Relaxed structures from a DFT study of these cases:
- an N dangling bond (backed by two Si) with added H near the interface of Si3N4 on the polar faces of Al0.25Ga0.75N
- an N dangling bond (backed by two Si) near the interface of Si3N4 on the polar faces of Al0.25Ga0.75N

They can include metastable forms and reference structures, such as a clean host or a free molecule. Learned potentials proposed many of the starting structures, and made any amorphous part.

A periodic cell (Al20Ga55H20N146Si50, charge -1), relaxed in r2SCAN:
291
Lattice="11.4786 0 0 -0.4415 11.4701 0 -0.3003 -0.2072 23.7841" pbc="T T T"
H 7.295 10.294 0.027
N 10.185 1.196 0.484
N 0.018 6.655 0.502
N 9.158 4.409 0.682
N 6.98 1.983 0.789
N 3.82 2.714 0.832
N 6.072 5.027 0.758
N 2.113 8.903 0.832
N 10.549 9.687 0.818
N 4.286 11.081 0.77
N 0.729 3.508 0.863
N 8.286 7.371 0.925
N 5.231 8.044 0.905
N 1.622 0.416 0.964
N 3.085 5.806 0.957
N 7.455 10.424 1.015
Ga 8.738 2.496 1.231
Ga 1.763 7.048 1.344
Ga 10.127 7.859 1.31
Al 9.237 10.971 1.31
Ga 6.52 0.277 1.407
Ga 3.349 0.895 1.433
Al 0.385 1.674 1.364
Ga 5.675 3.192 1.387
Ga 2.559 4.093 1.447
Ga 10.94 4.888 1.377
Ga 7.819 5.572 1.435
Al 4.752 6.27 1.44
Al 0.824 10.187 1.413
Ga 6.974 8.632 1.542
Ga 3.89 9.333 1.488
N 9.218 10.938 3.233
N 0.346 1.752 3.281
N 8.781 2.515 3.25
N 10.954 4.852 3.3
N 10.091 7.845 3.283
N 0.85 10.074 3.324
N 6.516 0.206 3.363
N 3.482 0.955 3.383
N 5.651 3.323 3.352
N 2.566 4.055 3.4
N 7.813 5.547 3.363
N 4.816 6.331 3.366
N 1.723 7.115 3.357
N 3.887 9.32 3.415
N 6.936 8.614 3.452
Ga 1.675 0.444 3.913
Ga 10.085 1.242 3.941
Ga 6.988 2.015 3.919
Ga 9.193 4.288 3.939
Al 3.03 5.831 3.905
Ga 10.535 9.647 3.924
Ga 3.893 2.756 3.981
Ga 0.792 3.522 3.955
Al 6.077 5.058 3.967
Ga -0.044 6.613 3.98
Ga 8.323 7.343 3.966
Al 5.206 8.078 4.009
Al 2.127 8.854 3.988
Ga 7.445 10.436 3.962
Ga 4.336 11.144 4.027
N 2.992 5.845 5.839
N 1.687 0.459 5.89
N 10.089 1.227 5.895
N 6.98 1.958 5.896
N 3.888 2.751 5.926
N 0.767 3.546 5.914
N 9.246 4.302 5.894
N 6.099 5.044 5.854
N -0.037 6.559 5.935
N 8.33 7.361 5.906
N 5.184 8.13 5.889
N 2.158 8.852 5.893
N 10.529 9.652 5.878
N 7.415 10.457 5.917
N 4.363 11.129 5.981
Al 6.542 0.214 6.527
Ga 8.754 2.501 6.507
Ga 5.663 3.26 6.528
Ga 2.562 4.053 6.516
Al 10.976 4.803 6.516
Ga 7.867 5.558 6.491
Ga 4.766 6.32 6.513
Al 1.715 7.095 6.486
Ga 10.107 7.873 6.527
Ga 6.971 8.644 6.499
Al 3.887 9.366 6.521
Ga 0.825 10.144 6.545
Ga 9.204 10.915 6.54
Ga 3.447 0.964 6.558
Ga 0.379 1.739 6.552
N 6.535 0.216 8.431
N 10.989 4.792 8.413
N 7.824 5.555 8.428
N 1.724 7.096 8.376
N 6.944 8.626 8.444
N 3.92 9.329 8.41
N 3.42 1.001 8.521
N 0.415 1.701 8.524
N 8.754 2.504 8.45
N 5.628 3.285 8.487
N 2.608 4.008 8.478
N 4.825 6.316 8.473
N 10.104 7.911 8.469
N 0.843 10.19 8.518
N 9.209 10.914 8.492
Ga 9.197 4.314 9.028
Ga -0.041 6.603 9.026
Ga 8.313 7.36 9.015
Al 5.222 8.091 9.029
Ga 10.084 1.236 9.106
Ga 6.978 1.999 9.091
Al 3.896 2.757 9.1
Ga 0.839 3.518 9.131
Al 6.105 5.033 9.05
Ga 3.019 5.815 9.089
Ga 2.152 8.857 9.112
Ga 7.425 10.408 9.086
Ga 4.308 11.135 9.066
Al 1.715 0.452 9.164
Ga 10.557 9.692 9.192
N 9.195 4.316 10.948
N 6.13 5.002 10.943
N -0.016 6.644 10.947
N 8.346 7.381 10.921
N 5.217 8.09 10.915
N 10.067 1.296 11.048
N 3.904 2.764 10.996
N 2.966 5.844 11.034
N 7.431 10.412 11.046
N 4.264 11.05 11.004
N 1.685 0.451 11.083
N 7.039 1.982 11.06
N 0.818 3.495 11.129
N 2.183 8.806 11.077
N 10.559 9.754 11.209
Ga 10.968 4.869 11.531
Ga 6.464 0.17 11.596
Al 0.352 1.704 11.649
Al 8.787 2.582 11.576
Ga 5.669 3.229 11.634
Ga 7.862 5.624 11.592
Ga 4.785 6.276 11.558
Ga 10.099 7.9 11.612
Ga 6.991 8.596 11.572
Al 3.932 9.268 11.61
Ga 3.47 0.968 11.711
Al 1.67 7.072 11.68
Ga 2.607 4.058 11.783
Ga 9.132 11.027 11.763
Ga 0.947 10.117 11.874
H 0.228 1.492 13.222
H 3.682 1.114 13.281
N 6.099 0.02 13.427
N 8.947 2.948 13.379
N 10.796 5.205 13.452
N 8.081 5.775 13.504
N 5.016 6.119 13.451
N 1.396 7.156 13.548
N 9.998 7.822 13.502
N 6.998 8.287 13.458
N 2.961 4.283 13.648
N 4.068 8.699 13.55
N 5.583 3.145 13.723
N 9.031 -0.004 13.796
N 1.582 9.835 13.807
H 6.556 3.398 13.935
H -0.014 4.535 13.874
Si 9.153 4.568 13.938
Si 8.41 7.417 14.037
Si 5.503 7.626 14.047
H 4.266 9.632 13.95
Si -0.21 6.844 14.133
Si 4.561 4.664 14.211
H 0.457 2.645 14.285
Si 2.39 8.346 14.317
H 9.331 10.974 14.353
Si 5.622 1.352 14.468
Si 6.967 11.185 14.487
Si 8.851 1.724 14.561
N 0.557 3.393 14.982
N 7.276 1.389 15.146
Si 2.178 3.907 15.115
Si 0.906 10.611 15.105
N 1.532 0.814 15.364
N 10.682 10.645 15.531
N 9.204 4.31 15.601
N 3.38 2.747 15.696
N 4.667 0.476 15.774
N 10.109 1.832 15.752
N 5.707 7.668 15.751
N 8.487 7.838 15.751
N 6.61 10.183 15.793
N 4.712 4.847 15.935
N -0.387 6.781 15.873
Si 10.628 3.452 16.021
N 2.821 8.052 15.997
Si -0.092 0.805 16.136
Si 3.02 1.194 16.149
H 9.045 5.101 16.213
N 1.95 5.255 16.231
Si 7.059 8.591 16.31
Si 4.386 7.937 16.741
N 1.306 10.037 16.737
Si 4.539 3.36 16.839
Si 9.833 7.561 16.82
Si 5.283 10.872 16.783
H 6.438 2.093 16.945
Si 3.441 5.413 17.046
Si 0.488 5.732 17.011
Si -0.346 10.2 17.158
Si 2.524 9.178 17.45
N 4.259 9.584 17.369
N 11.083 4.192 17.456
N 5.695 2.383 17.584
H 6.909 6.088 17.678
N 2.565 1.397 17.784
N 10.337 8.923 17.818
N -0.132 0.323 17.854
N 4.084 6.712 17.937
N 6.84 0.134 18.04
N 3.498 4.026 18.047
N 7.094 8.787 18.016
N 9.497 6.445 18.05
H 2.016 0.657 18.198
N 0.658 6.692 18.419
H 8.745 2.125 18.455
Si 7.998 6.014 18.672
Si 7.374 10.382 18.747
Si 2.664 2.773 18.806
N 9.634 2.207 18.942
Si 10.045 3.897 18.887
Si 5.884 1.288 19.019
N 8.34 4.417 19.18
N 2.121 8.86 19.164
Si 10.361 0.701 19.262
N 8.978 10.7 19.353
Si 10.707 6.564 19.46
Si 10.103 9.316 19.518
Si 6.515 8.135 19.57
Si 4.322 6.279 19.667
Si 1.66 7.232 19.722
N 4.961 -0.088 19.81
N 3.861 2.279 19.924
N 1.349 3.092 19.879
N 5.451 4.886 20.015
N 10.898 4.904 19.956
N 7.456 6.839 20.119
N 4.907 7.938 20.111
N 6.41 2.463 20.245
N 2.686 5.89 20.151
N 9.769 7.849 20.193
N 6.647 9.764 20.181
Si 7.105 4.044 20.276
N 2.128 0.328 20.359
Si 1.691 10.053 20.422
Si 1.107 4.785 20.536
N -0.028 9.889 20.455
Si 3.759 0.736 20.634
Si 4.902 3.361 20.608
Si 4.765 9.723 20.65
Si 1.124 1.631 20.896
N 10.979 0.963 20.983
N 0.5 6.964 20.986
H -0.377 10.697 20.981
Si 8.628 7.392 21.343
N 3.107 9.853 21.535
Si 7.224 10.09 21.79
N 8.356 0.275 22.024
N 7.325 4.305 22.035
N 9.491 6.023 22.209
H 7.551 0.841 22.318
N 4.052 0.939 22.319
N 4.486 3.639 22.26
N 0.758 4.811 22.265
N 8.105 8.722 22.251
N 5.499 10.149 22.261
Si 9.796 1.256 22.355
N 1.647 2.273 22.421
N 10.082 3.027 22.399
H 5.447 6.138 22.387
Si -0.22 6.225 22.407
Si 8.93 4.398 22.683
Si 5.747 4.746 22.78
Si 4.017 10.821 22.796
Si 3.399 2.407 22.892
Si 0.349 3.326 22.919
H 1.895 8.712 23.595
H 10.216 9.457 23.576
H 7.919 7.349 23.7
H 4.969 7.901 23.669

A periodic cell (Al20Ga55H20N146Si50, charge -1), relaxed in r2SCAN:
291
Lattice="11.4786 0 0 -0.4415 11.4701 0 -0.3003 -0.2072 23.7841" pbc="T T T"
H 7.278 10.321 0.021
N 10.191 1.201 0.48
N 0.038 6.647 0.524
N 9.172 4.415 0.68
N 6.989 1.986 0.791
N 3.828 2.717 0.835
N 0.74 3.516 0.85
N 6.085 5.031 0.763
N 2.123 8.903 0.832
N 10.56 9.688 0.814
N 4.3 11.083 0.778
N 8.3 7.376 0.919
N 5.241 8.045 0.906
N 1.631 0.42 0.962
N 3.097 5.808 0.963
N 7.463 10.428 1.008
Ga 8.746 2.505 1.229
Ga 10.145 7.857 1.308
Al 9.247 10.971 1.303
Ga 6.531 0.282 1.415
Ga 3.358 0.897 1.433
Al 0.396 1.681 1.355
Ga 5.683 3.195 1.389
Ga 2.567 4.096 1.447
Ga 10.955 4.896 1.377
Ga 7.833 5.576 1.435
Al 4.762 6.271 1.443
Ga 1.776 7.052 1.352
Al 0.835 10.187 1.407
Ga 6.985 8.636 1.535
Ga 3.896 9.332 1.486
N 8.788 2.518 3.25
N 9.225 10.939 3.228
N 0.353 1.756 3.275
N 10.963 4.852 3.302
N 10.1 7.846 3.283
N 0.858 10.076 3.322
N 6.525 0.209 3.368
N 3.49 0.957 3.384
N 5.658 3.325 3.354
N 2.572 4.056 3.401
N 7.822 5.55 3.364
N 4.825 6.332 3.369
N 1.733 7.116 3.366
N 6.945 8.617 3.447
N 3.894 9.322 3.416
Ga 1.681 0.446 3.909
Ga 10.093 1.244 3.936
Ga 6.996 2.017 3.92
Ga 9.203 4.29 3.939
Al 3.038 5.832 3.907
Ga 10.543 9.649 3.921
Ga 3.899 2.757 3.981
Ga 0.799 3.523 3.955
Al 6.086 5.059 3.967
Ga -0.035 6.613 3.98
Ga 8.332 7.346 3.965
Al 5.214 8.081 4.007
Al 2.134 8.856 3.989
Ga 7.454 10.437 3.96
Ga 4.342 11.145 4.027
N 2.997 5.845 5.842
N 1.692 0.461 5.888
N 10.095 1.228 5.892
N 6.986 1.959 5.897
N 3.894 2.752 5.927
N 0.773 3.546 5.916
N 9.252 4.302 5.895
N 6.105 5.044 5.855
N -0.032 6.56 5.937
N 8.335 7.362 5.906
N 5.19 8.131 5.889
N 2.163 8.854 5.894
N 10.534 9.653 5.877
N 7.421 10.457 5.917
N 4.368 11.13 5.982
Al 6.546 0.215 6.526
Ga 8.76 2.502 6.506
Ga 5.668 3.26 6.528
Ga 2.567 4.054 6.516
Al 10.981 4.804 6.516
Ga 7.873 5.559 6.49
Ga 4.772 6.321 6.511
Al 1.72 7.096 6.484
Ga 10.112 7.875 6.526
Ga 6.976 8.645 6.498
Al 3.892 9.367 6.52
Ga 0.83 10.146 6.543
Ga 9.21 10.917 6.538
Ga 3.452 0.965 6.558
Ga 0.384 1.74 6.551
N 6.537 0.216 8.431
N 10.992 4.791 8.413
N 7.826 5.554 8.428
N 1.726 7.096 8.376
N 6.945 8.626 8.444
N 3.922 9.329 8.41
N 3.422 1.001 8.522
N 0.417 1.701 8.525
N 8.757 2.503 8.45
N 5.631 3.285 8.488
N 2.611 4.007 8.479
N 4.828 6.316 8.472
N 10.107 7.911 8.469
N 0.846 10.191 8.518
N 9.212 10.914 8.491
Ga 9.2 4.313 9.026
Al 6.107 5.033 9.048
Ga -0.039 6.603 9.024
Ga 8.315 7.36 9.012
Al 5.222 8.091 9.027
Ga 10.087 1.236 9.107
Ga 6.98 1.999 9.09
Al 3.898 2.757 9.1
Ga 0.842 3.518 9.13
Ga 3.021 5.815 9.088
Ga 2.154 8.857 9.111
Ga 7.428 10.409 9.084
Ga 4.31 11.135 9.064
Al 1.717 0.453 9.166
Ga 10.559 9.693 9.191
N 9.195 4.314 10.948
N 6.13 5.001 10.941
N -0.016 6.642 10.946
N 8.345 7.38 10.92
N 5.212 8.088 10.913
N 3.903 2.764 10.999
N 2.965 5.842 11.035
N 7.431 10.412 11.045
N 4.264 11.049 11.004
N 1.685 0.451 11.088
N 10.068 1.295 11.051
N 7.04 1.981 11.06
N 0.819 3.494 11.13
N 2.18 8.806 11.078
N 10.558 9.754 11.209
Ga 10.968 4.867 11.53
Ga 6.465 0.168 11.594
Al 8.787 2.58 11.578
Ga 5.669 3.228 11.633
Ga 7.862 5.621 11.586
Ga 4.784 6.273 11.557
Ga 10.099 7.899 11.607
Ga 6.986 8.595 11.564
Al 3.929 9.267 11.609
Ga 3.473 0.967 11.711
Al 0.352 1.705 11.651
Al 1.67 7.071 11.679
Ga 2.605 4.058 11.787
Ga 9.131 11.026 11.763
Ga 0.945 10.116 11.877
H 0.23 1.499 13.226
H 3.697 1.116 13.284
N 6.097 0.016 13.425
N 8.943 2.947 13.382
N 6.984 8.282 13.448
N 10.794 5.201 13.452
N 8.076 5.77 13.499
N 5.011 6.113 13.451
N 1.393 7.153 13.546
N 9.992 7.816 13.496
N 4.059 8.695 13.552
N 5.579 3.142 13.723
N 2.955 4.28 13.656
N 9.027 -0.005 13.801
N 1.574 9.831 13.814
H 6.552 3.395 13.938
H -0.016 4.534 13.876
Si 9.15 4.566 13.938
Si 8.398 7.415 14.018
Si 5.492 7.622 14.044
H 4.26 9.628 13.952
Si -0.213 6.842 14.126
Si 4.557 4.66 14.214
H 0.453 2.649 14.297
Si 2.383 8.343 14.322
H 9.327 10.973 14.357
Si 5.613 1.347 14.462
Si 6.962 11.184 14.489
Si 8.846 1.724 14.565
N 0.555 3.395 14.996
N 7.269 1.387 15.146
Si 2.176 3.906 15.124
Si 0.898 10.602 15.115
N 1.527 0.806 15.373
N 10.673 10.646 15.531
N 9.205 4.317 15.604
N 3.373 2.739 15.701
N 5.69 7.662 15.75
N 8.467 7.847 15.723
N 4.661 0.469 15.771
N 10.104 1.838 15.758
N 6.595 10.179 15.791
N 4.712 4.836 15.94
N -0.384 6.789 15.87
Si 10.624 3.459 16.031
N 2.807 8.046 16.003
Si -0.1 0.805 16.138
Si 3.019 1.183 16.149
H 9.043 5.107 16.216
N 1.952 5.257 16.247
Si 7.039 8.587 16.304
Si 4.37 7.933 16.745
Si 4.539 3.346 16.839
Si 9.811 7.576 16.772
N 1.288 10.02 16.75
Si 5.269 10.864 16.785
H 6.434 2.074 16.943
Si 0.502 5.757 17.023
Si 3.446 5.4 17.058
Si -0.364 10.197 17.16
N 4.243 9.578 17.378
N 11.082 4.205 17.468
Si 2.504 9.161 17.476
N 5.696 2.371 17.585
H 6.843 6.049 17.689
N 2.582 1.367 17.791
N 10.294 8.921 17.794
N -0.146 0.321 17.854
N 4.078 6.704 17.942
N 6.839 0.123 18.037
N 3.498 4.005 18.049
N 9.427 6.429 17.969
N 7.078 8.77 18.013
H 2.038 0.625 18.206
N 0.621 6.745 18.441
H 8.738 2.145 18.512
Si 7.949 5.996 18.661
Si 7.365 10.364 18.743
Si 2.667 2.747 18.805
Si 10.066 3.893 18.911
Si 5.896 1.278 19.021
N 9.645 2.208 18.968
N 8.354 4.423 19.199
N 2.116 8.849 19.192
Si 10.358 0.686 19.271
Si 10.606 6.532 19.286
N 8.967 10.682 19.353
Si 10.101 9.297 19.506
Si 6.499 8.121 19.577
Si 4.273 6.274 19.671
N 4.969 -0.076 19.816
Si 1.586 7.267 19.849
N 1.318 3.053 19.851
N 10.928 4.964 19.943
N 3.832 2.285 19.962
N 5.432 4.893 20.019
N 2.607 5.849 20.104
N 7.479 6.849 20.111
N 4.891 7.924 20.126
N 6.405 2.47 20.241
N 9.843 7.791 20.163
N 6.635 9.752 20.178
Si 7.107 4.048 20.292
N 2.13 0.314 20.377
N -0.05 9.925 20.404
Si 1.679 10.037 20.443
Si 1.137 4.712 20.507
Si 4.897 3.363 20.613
Si 3.76 0.728 20.652
Si 4.765 9.723 20.66
Si 1.124 1.607 20.908
H -0.405 10.732 20.926
N 10.977 0.955 20.994
N 0.675 7.241 21.284
Si 8.683 7.376 21.332
N 3.123 9.871 21.541
Si 7.245 10.086 21.778
N 8.36 0.277 22.019
N 7.341 4.32 22.038
N 0.762 4.812 22.22
N 9.537 6.034 22.214
N 8.168 8.734 22.203
H 7.552 0.833 22.323
N 4.066 0.941 22.333
N 4.5 3.643 22.268
N 5.518 10.144 22.267
Si 9.797 1.261 22.361
N 1.657 2.28 22.413
N 10.09 3.033 22.39
H 5.456 6.142 22.392
Si -0.141 6.291 22.42
Si 8.956 4.42 22.681
Si 5.759 4.751 22.787
Si 4.035 10.822 22.806
Si 3.41 2.41 22.895
Si 0.357 3.341 22.905
H 1.886 8.682 23.592
H 10.23 9.451 23.573
H 7.942 7.337 23.691
H 4.972 7.899 23.669

A periodic cell (Al20Ga55H20N146Si50, charge +1), relaxed in r2SCAN:
291
Lattice="11.4786 0 0 -0.4415 11.4701 0 -0.3003 -0.2072 23.7841" pbc="T T T"
H 7.229 10.339 0.012
N 10.2 1.212 0.475
N 0.019 6.658 0.516
N 9.159 4.406 0.693
N 6.988 1.984 0.774
N 3.836 2.723 0.834
N 0.749 3.542 0.843
N 6.082 5.031 0.764
N 2.119 8.911 0.834
N 10.56 9.695 0.817
N 4.308 11.083 0.774
N 1.636 0.429 0.929
N 3.093 5.816 0.921
N 8.293 7.377 0.918
N 5.236 8.049 0.904
N 7.465 10.428 0.991
Ga 8.733 2.496 1.263
Ga 10.127 7.881 1.34
Al 9.246 10.976 1.31
Ga 6.537 0.286 1.434
Ga 3.358 0.9 1.438
Al 0.408 1.689 1.357
Ga 5.69 3.191 1.406
Ga 10.939 4.877 1.409
Al 4.753 6.277 1.448
Ga 1.784 7.058 1.364
Al 0.834 10.203 1.412
Ga 2.584 4.11 1.461
Ga 7.821 5.578 1.457
Ga 6.975 8.643 1.543
Ga 3.897 9.337 1.498
N 9.221 10.945 3.225
N 0.356 1.763 3.268
N 8.786 2.52 3.257
N 10.958 4.855 3.311
N 10.095 7.851 3.289
N 0.857 10.087 3.318
N 6.524 0.213 3.372
N 3.488 0.961 3.379
N 5.66 3.326 3.357
N 2.574 4.066 3.401
N 7.818 5.554 3.371
N 4.816 6.334 3.366
N 1.728 7.119 3.357
N 6.942 8.62 3.446
N 3.892 9.327 3.417
Ga 1.682 0.453 3.924
Ga 10.096 1.247 3.944
Ga 6.992 2.019 3.942
Al 3.035 5.838 3.929
Ga 10.543 9.66 3.93
Ga 3.899 2.76 3.989
Ga 0.802 3.525 3.967
Ga 9.195 4.293 3.957
Al 6.079 5.063 3.977
Ga -0.038 6.619 3.992
Ga 8.325 7.35 3.981
Al 5.21 8.084 4.014
Al 2.131 8.864 3.993
Ga 7.452 10.441 3.971
Ga 4.339 11.149 4.036
N 2.993 5.851 5.849
N 1.69 0.466 5.891
N 10.094 1.232 5.893
N 6.984 1.963 5.905
N 3.891 2.756 5.928
N 0.771 3.55 5.918
N 9.248 4.305 5.902
N 6.101 5.049 5.859
N -0.035 6.564 5.939
N 8.331 7.365 5.912
N 5.187 8.134 5.89
N 2.159 8.857 5.893
N 10.533 9.657 5.878
N 7.419 10.46 5.919
N 4.365 11.134 5.984
Al 6.544 0.217 6.533
Ga 8.759 2.503 6.515
Ga 5.665 3.265 6.536
Ga 2.566 4.057 6.524
Al 10.979 4.808 6.523
Ga 7.868 5.563 6.499
Ga 4.769 6.326 6.52
Al 1.717 7.102 6.494
Ga 10.109 7.88 6.532
Ga 6.972 8.648 6.505
Al 3.889 9.369 6.524
Ga 0.828 10.15 6.55
Ga 9.207 10.921 6.542
Ga 3.45 0.969 6.564
Ga 0.382 1.743 6.559
N 6.534 0.218 8.435
N 10.989 4.794 8.418
N 7.823 5.557 8.433
N 1.723 7.1 8.382
N 6.942 8.628 8.448
N 3.919 9.331 8.414
N 3.42 1.005 8.524
N 0.416 1.703 8.529
N 8.755 2.505 8.455
N 5.629 3.287 8.492
N 2.609 4.01 8.483
N 4.824 6.319 8.477
N 10.103 7.914 8.473
N 0.845 10.196 8.522
N 9.209 10.917 8.492
Ga 9.195 4.315 9.028
Ga -0.042 6.607 9.025
Ga 8.311 7.364 9.015
Al 5.22 8.094 9.031
Ga 10.086 1.238 9.107
Ga 6.978 2 9.091
Al 3.897 2.759 9.1
Ga 0.839 3.519 9.13
Al 6.104 5.036 9.051
Ga 3.018 5.818 9.088
Ga 2.152 8.861 9.113
Ga 7.425 10.41 9.082
Ga 4.306 11.137 9.062
Al 1.717 0.457 9.169
Ga 10.557 9.696 9.185
N 6.125 5.005 10.945
N -0.02 6.646 10.949
N 8.339 7.385 10.925
N 5.211 8.09 10.921
N 3.903 2.765 11
N 9.189 4.315 10.952
N 2.963 5.843 11.036
N 7.429 10.41 11.044
N 4.259 11.051 11.004
N 1.691 0.458 11.1
N 10.068 1.296 11.051
N 7.037 1.98 11.063
N 0.815 3.496 11.131
N 2.178 8.808 11.083
N 10.557 9.757 11.206
Ga 10.964 4.868 11.516
Ga 6.463 0.166 11.583
Al 8.784 2.577 11.572
Ga 5.67 3.232 11.627
Ga 7.856 5.624 11.579
Ga 4.78 6.275 11.556
Ga 10.094 7.905 11.595
Ga 6.982 8.599 11.568
Al 3.928 9.271 11.606
Ga 3.481 0.972 11.705
Al 0.349 1.708 11.652
Al 1.668 7.072 11.671
Ga 9.129 11.025 11.746
Ga 2.603 4.057 11.769
Ga 0.94 10.119 11.862
H 0.222 1.499 13.23
H 3.774 1.141 13.296
N 6.08 -0.014 13.413
N 8.941 2.938 13.381
N 10.786 5.202 13.445
N 8.07 5.774 13.5
N 5.001 6.112 13.458
N 1.393 7.148 13.547
N 9.988 7.826 13.492
N 6.98 8.287 13.464
N 2.958 4.258 13.644
N 4.055 8.694 13.561
N 5.572 3.142 13.723
N 9.011 -0.01 13.796
N 1.562 9.828 13.82
H 6.545 3.382 13.946
H -0.02 4.534 13.855
Si 9.14 4.562 13.92
H 4.258 9.631 13.95
Si 8.397 7.416 14.008
Si 5.487 7.619 14.047
Si -0.221 6.841 14.095
Si 4.556 4.652 14.203
H 0.432 2.631 14.266
Si 2.38 8.344 14.309
H 9.303 10.96 14.346
Si 5.574 1.33 14.423
Si 6.944 11.177 14.473
Si 8.82 1.71 14.554
N 0.542 3.369 14.979
N 7.239 1.378 15.129
Si 2.169 3.871 15.091
Si 0.873 10.588 15.114
N 1.5 0.791 15.387
N 9.19 4.306 15.589
N 10.647 10.616 15.567
N 3.359 2.726 15.712
N 8.477 7.857 15.732
N 4.646 0.452 15.773
N 10.074 1.813 15.77
N 5.694 7.65 15.766
N 6.587 10.179 15.788
N 4.703 4.832 15.942
N -0.397 6.777 15.853
Si 10.602 3.431 15.992
N 2.808 8.05 16.006
Si -0.122 0.787 16.146
Si 3.007 1.165 16.144
H 9.043 5.107 16.186
N 1.951 5.231 16.207
Si 7.04 8.595 16.291
Si 4.37 7.929 16.749
Si 4.529 3.344 16.835
Si 9.823 7.584 16.76
N 1.274 10.014 16.753
Si 5.273 10.868 16.774
H 6.41 2.067 16.911
Si 0.494 5.704 16.933
Si 3.433 5.395 17.036
Si -0.368 10.185 17.183
N 11.053 4.174 17.442
Si 2.518 9.18 17.435
N 4.251 9.576 17.396
N 5.69 2.365 17.578
N 2.581 1.349 17.794
H 6.801 6.096 17.751
N -0.151 0.303 17.882
N 10.334 8.883 17.874
N 6.876 0.13 18.037
N 9.415 6.451 17.978
N 4.023 6.704 17.956
N 7.104 8.786 18.004
N 3.482 4.018 18.057
H 2.023 0.617 18.206
H 8.775 2.044 18.379
N 0.616 6.661 18.371
Si 7.95 5.988 18.66
Si 7.4 10.371 18.735
Si 2.675 2.734 18.788
Si 10.038 3.811 18.874
Si 5.919 1.283 19.004
N 9.599 2.149 18.971
N 8.345 4.416 19.184
Si 10.624 6.356 19.181
N 2.068 8.863 19.171
Si 10.373 0.664 19.305
N 9.015 10.628 19.405
Si 6.552 8.158 19.566
Si 10.208 9.305 19.569
Si 4.275 6.309 19.677
Si 1.546 7.284 19.674
N 4.99 -0.067 19.813
N 1.328 3.041 19.841
N 10.904 4.861 19.926
N 3.837 2.303 19.955
N 5.432 4.932 20.019
N 7.678 6.979 20.076
N 4.951 7.921 20.12
N 6.397 2.476 20.232
N 2.525 5.962 20.203
N 6.667 9.776 20.178
Si 7.119 4.019 20.297
N 2.157 0.324 20.385
N 10.302 7.629 20.36
Si 1.112 4.664 20.483
N -0.002 9.916 20.533
Si 1.734 10.064 20.467
Si 3.791 0.754 20.647
Si 4.894 3.39 20.602
Si 4.815 9.749 20.659
Si 1.144 1.611 20.92
N 10.998 0.96 21.006
N 0.166 7.301 21.043
H -0.358 10.752 21.012
Si 8.754 7.366 21.382
N 3.163 9.854 21.535
Si 7.304 10.126 21.767
N 8.383 0.309 22.012
N 7.334 4.307 22.033
N 8.327 8.802 22.124
N 0.757 4.887 22.193
N 9.484 5.999 22.243
N 4.082 0.947 22.327
N 4.495 3.663 22.255
N 5.563 10.151 22.264
H 7.577 0.844 22.359
Si 9.821 1.272 22.395
N 1.673 2.333 22.4
N 10.113 3.053 22.387
H 5.485 6.149 22.392
Si -0.275 6.23 22.501
Si 8.925 4.368 22.715
Si 5.753 4.755 22.8
Si 4.072 10.833 22.815
Si 3.43 2.42 22.902
Si 0.377 3.383 22.911
H 1.906 8.719 23.598
H 10.22 9.46 23.577
H 7.928 7.292 23.692
H 4.962 7.9 23.667
